Computed values

Mn3Na2Cl8 (space group R-3m), spins up-up-down by GGA-PBEsol => net magnetic moment 0.38 μB/atom